Pt2 Se8 Sn1 Ti1 (C2/m, No. 12), neutral Pt-on-Se antisite (Pt$_\text{Se}$) (site 3 of 4), 24-atom cell, chemical potentials of the pure elements; rVV10 (remark: doubtful: it relaxed to a cell whose proportions differ from the given one's by over 8%); defect formation energy 1.01 eV